Calculated properties

Q: What does r2SCAN+U give for Na-ordered P2-NaCo2O4 (Pmmn)?
A: The B/G ratio is 1.96, the longitudinal elastic wave velocity (vl) is 6.09 km s⁻¹, the transverse speed of sound is 3.36 km s⁻¹, the average sound velocity is 3.74 km s⁻¹, the Debye temperature is 504 K and the κL,min is 1.5 W/mK.

Task: estimate the DFT-r2SCAN result for monoclinic InSn3 (P2_1/m).
Answer: density of states at the Fermi level with spin-orbit coupling 0.47 per eV per atom

Task: estimate the DFT-HSE06 result for orthorhombic magnesium hydroxyfluoride (Pnma).
Answer: computed direct band gap 6.89 eV and computed electronic band gap Eg with SOC included 6.89 eV

Q: What does r2SCAN+rVV10 give for rhombohedral Cl6Cs2InLi (R-3m)?
A: The average electron effective mass is 0.97 m₀.

Q: What does DFT-r2SCAN give for tetragonal Au4Cu5Ni (P4/mmm)?
A: The computed electronic band gap Eg with SOC included is 0.00 eV.

Q: What does DFT-r2SCAN give for orthorhombic MoNi6Sc (Pmm2)?
A: The average volume per atom is 12 Å³/atom.

Q: What does r2SCAN shifted to the HSE06 gap give for tetragonal Eu2GeMoO8 (I-4)?
A: The absorption threshold for vertical transitions at α = 1 μm⁻¹ is 3.10 eV, the computed energy difference ΔE (absorption onset minus band gap) is 0.03 eV, the absorption threshold for vertical transitions at α = 10 μm⁻¹ is 3.23 eV, the α at 589 nm (direct transitions only) is 0.00 per μm and the photovoltaic efficiency limit of a 0.5 μm film from direct optical transitions is 3.5 %.

Task: estimate the DFT-HSE06 result for orthorhombic InKRb2Sb2 (Ibam).
Answer: computed direct band gap 1.40 eV, computed electronic band gap Eg with SOC included 1.24 eV and computed lowest direct bandgap including spin-orbit interaction 1.24 eV

Q: What does r2SCAN+U give for Pr4V5Si4O22 (P-1)?
A: The effective density of states at the valence band edge at room temperature is 2.2e+20 cm^-3, the spacing between the uppermost valence band and the next one of like spin is 0.01 eV and the splitting between the highest spin-up and highest spin-down valence states is 2.31 eV.

Q: What does r2SCAN+rVV10 give for triclinic CrH16C8O2Br2 (P-1)?
A: The C45 is -0.6 GPa, the C46 is -0.4 GPa and the C56 is 1.8 GPa.

Task: estimate the r2SCAN+rVV10 result for rhombohedral Cl6OsRb (R-3m).
Answer: electron effective mass in the ab plane 30 m₀ and electron effective mass me* along the c direction 28 m₀

Q: What does DFT-HSE06 give for tetragonal O16PdRh3Sr8 (I-4)?
A: The computed electronic band gap is 1.2 eV.

Task: estimate the DFT-r2SCAN result for rhombohedral Cr8Cu3GaSe16 (R3m).
Answer: logarithmic derivative of the magnetic moment with respect to volume 0.56 and bulk modulus B 79.5 GPa

Q: What does DFT-r2SCAN give for Ba5Pt2GaO11 (Pnma)?
A: The Pt-site μ_spin magnitude (incl. SOC) is 0.07 μB and the net μ_spin (SOC) is 0.39 μB per formula unit.

Task: estimate the r2SCAN+U+rVV10 result for orthorhombic Br4Cl2CoCs2 (Immm).
Answer: magnetic moment per atom 0.1 μB per atom

Task: estimate the r2SCAN+rVV10 result for orthorhombic AsTe3Y4 (Cmmm).
Answer: modulus of rigidity 38.2 GPa, Young's modulus 96.7 GPa, Poisson's ratio (μ) 0.27, volumetric mass density 6.05 g/cm^3, bulk modulus B 68.9 GPa and universal elastic anisotropy (AU) 1.6

Q: What does r2SCAN+U+rVV10 give for triclinic Ni(UO2)2(PO4)2·12H2O (P-1)?
A: The onset of opposite-spin states below the top of the valence band is 0.21 eV and the opposite-spin conduction band edge above the CBM is 0.00 eV.

Q: What does DFT-r2SCAN give for tetragonal Cu2MgO4 (I4_1/amd)?
A: The dE_g/dP is -29.3 meV/GPa, the computed ∂Eg/∂(ln V) is 1.93 eV, the computed V(∂Eg^dir/∂V) is 2.12 eV and the bulk modulus B is 65.7 GPa.

Q: What does r2SCAN+U give for tetragonal FeMg14O16V (P4/mmm)?
A: The electron DOS effective mass is 27 m₀, the CB effective density of states at room temperature is 3.6e+21 cm^-3, the energy separation to the next conduction band of the same spin is 0.00 eV, the effective hole mass for density of states calculations is 27 m₀, the effective density of states at the valence band edge at room temperature is 3.6e+21 cm^-3 and the spacing between the uppermost valence band and the next one of like spin is 0.00 eV.

Task: estimate the DFT-r2SCAN result for L12 Tl3Tm.
Answer: nearest-neighbour bond length d(Tm–Tl) 3.32 angstrom

Q: What does DFT-r2SCAN give for LaAu11Al (C2/m)?
A: The zz component of the La electric-field-gradient tensor in its principal axis system is -2.53 ×10²¹ V/m², the EFG asymmetry (La) is 0.05, the absolute value of the nuclear quadrupole coupling constant of lanthanum is 12.6 MHz, the highest La NQR frequency is 2.70 MHz, the zz component of the Al electric-field-gradient tensor in its principal axis system is -2.18 ×10²¹ V/m² and the EFG asymmetry (Al) is 0.06.

Q: What does DFT-r2SCAN give for orthorhombic Al3CoHf2Ir2Zr (Amm2)?
A: The computed electronic band gap Eg with SOC included is 0.00 eV.

Q: What does DFT-r2SCAN give for orthorhombic In2NiSc2Sn4 (Cmmm)?
A: The nearest-neighbour bond length d(Ni–In) is 2.66 angstrom, the nearest-neighbour bond length d(Ni–Sn) is 2.66 angstrom, the dNN(Sn–Sn) is 2.98 angstrom and the nearest-neighbour bond length d(Sc–Sn) is 3.04 angstrom.

Task: estimate the DFT-r2SCAN result for monoclinic Ga9Ni3Sc2 (C2/c).
Answer: nearest-neighbour bond length d(Ni–Ga) 2.44 angstrom and nearest-neighbour bond length d(Sc–Ga) 2.88 angstrom